Computed values

In$_{31}$MoTe$_{16}$Se$_{32}$(20$\bar{1}$) surface (Cm, monoclinic); r²SCAN+rVV10; surface formation energy 0.48 J m-2
Ta$_{6}$Mo$_{5}$Fe (Immm, orthorhombic); r²SCAN; bulk modulus B$_{0}$ 227 GPa
Sc$_{6}$FeSb$_{2}$(10$\bar{1}$0) surface (P$\bar{6}$2m, hexagonal); r²SCAN (remark: on (10−10), next to Sc); dissociation barrier of adsorbed CH$_{4}$ (r2SCAN) 0.65 eV; DFT-r2SCAN reaction barrier for CH$_{4}$ dissociation starting from the free molecule and clean surface 0.481 eV; final-state energy for CH$_{4}$ dissociation onto adjacent sites (r2SCAN) -1.44 eV; r2SCAN transition-state energy for CH$_{4}$ dissociation 0.48 eV
LaPd$_{2}$Si$_{2}$ (I4/mmm, tetragonal); r²SCAN; volume per atom 18.3 Å³ per atom
V$_{8}$Ga (C2/m, monoclinic); r²SCAN; enthalpy of formation -0.09 eV/atom
La$_{2}$MgCo$_{2}$ (P4/mbm, tetragonal); r²SCAN; total magnetic moment per atom 0.00 μB per atom
La$_{2}$IrGe (P2$_{1}$/m, monoclinic); r²SCAN; total magnetic moment per atom 0.00 μB per atom
CaLaNi2Si2 (P-3m1); r²SCAN; total magnetic moment per atom 0.00 μB per atom
La3NiGa (C2/m); r²SCAN; ρ 6.90 g/cc; E$_{compound}$ − E$_{competing}$ phases 28 meV/atom; cohesive energy of the solid 4.24 eV/atom; DOS(E$_{F}$) 0.89 per eV per atom
Al8Fe4U (I4/mmm, tetragonal); r²SCAN; ρ 5.88 g/cc; E$_{compound}$ − E$_{competing}$ phases -27 meV/atom; cohesive energy of the solid 4.38 eV/atom; DOS(E$_{F}$) 0.53 per eV per atom; vs measured: density = 5.85 g/cm³ (ThMn12 type)
InZr$_{2}$Te$_{4}$ (P2/m, monoclinic); r²SCAN; enthalpy of formation -0.88 eV/atom
Hf5TiN6 (P-3m1); r²SCAN; ρ 12.44 g/cc; E$_{compound}$ − E$_{competing}$ phases 134 meV/atom; cohesive energy of the solid 7.27 eV/atom; DOS(E$_{F}$) 0.25 per eV per atom
FeN$_{2}$ (Pnnm, orthorhombic); r²SCAN; enthalpy of formation 0.16 eV/atom
2H-WSe$_{2}$ (P6$_{3}$/mmc, hexagonal), temperature: 300, carriers: holes, doping: 19; phonons at Γ and the response to a field (r²SCAN+rVV10); DC dielectric constant specified in the AMSET settings 11.8; effective polar phonon energy 33 meV
MnFeSi$_{2}$ (P2$_{1}$, monoclinic); r²SCAN; ρ 6.11 g/cc; E$_{compound}$ − E$_{competing}$ phases 37 meV/atom; cohesive energy of the solid 4.60 eV/atom; DOS(E$_{F}$) 0.50 per eV per atom
Al$_{2}$SnO$_{5}$ (Cmcm, orthorhombic); r²SCAN+rVV10; total magnetic moment per atom 0.00 μB per atom
Ni4Al (P4/mmm), (102) surface; r²SCAN; surface formation energy 2.67 J m-2
defect chalcopyrite ZnAl$_{2}$Te$_{4}$(100) surface, atoms: as cut; HSE06, as a correction to r²SCAN+rVV10; HSE06 ionisation potential (IP) 6.37 eV; HSE06 electron affinity 4.08 eV
MgCd$_{3}$Te$_{4}$ (Amm2, orthorhombic); r²SCAN+rVV10; ρ 5.28 g/cc; E$_{compound}$ − E$_{competing}$ phases 2 meV/atom; cohesive energy of the solid 2.62 eV/atom
InGa$_{3}$As$_{4}$ (P$\bar{4}$3m, cubic); r²SCAN+rVV10; volume per atom 23.9 Å³ per atom
Sc$_{2}$NiAl$_{4}$Ge$_{2}$ (I4/mmm, tetragonal); r²SCAN+rVV10; modulus of rigidity 67 GPa; modulus of elasticity in tension 166 GPa
LaIrIn$_{2}$(112) surface (Cmcm, orthorhombic); r²SCAN; work function 3.74 eV
Ca3PdCu (P21/m); r²SCAN; total magnetic moment per atom 0.00 μB per atom
Ba$_{4}$Cu$_{2}$Sc$_{2}$O$_{9}$ (Fmmm, orthorhombic), neutral O-site vacancy (V$_\text{O}$); r²SCAN; change in net spin moment caused by a single vacancy 0.00 Bohr magnetons
Cu$_{2}$HgSiSe$_{3}$S (Cm, monoclinic); HSE; total magnetic moment per atom 0.00 μB per atom
Ni$_{3}$RhGe$_{2}$ (Pmc2$_{1}$, orthorhombic); r²SCAN; bulk modulus B$_{0}$ 195 GPa
Gd(OH)$_{2}$Cl (P2$_{1}$/m, monoclinic); r²SCAN; modulus of rigidity 27 GPa; modulus of elasticity in tension 69 GPa
Ta$_{5}$B$_{2}$P (I4/mcm, tetragonal); r²SCAN; enthalpy of formation -0.82 eV/atom
Pb$_{2}$O$_{3}$(100) surface (P2$_{1}$/c, monoclinic); r²SCAN+rVV10; ionisation energy I at the semilocal level 5.60 eV; semi-local DFT electron affinity (EA) 4.18 eV
Mg$_{2}$Mn$_{2}$Ta$_{2}$O$_{9}$ (P$\bar{3}$c1, trigonal); r²SCAN; ρ 6.56 g/cc; E$_{compound}$ − E$_{competing}$ phases -2 meV/atom; cohesive energy of the solid 6.23 eV/atom
Hf$_{4}$PdAg (P4/mmm, tetragonal); r²SCAN; total magnetic moment per atom 0.00 μB per atom
Hf$_{4}$BN$_{3}$ (R$\bar{3}$m, rhombohedral); r²SCAN; volume per atom 12.2 Å³ per atom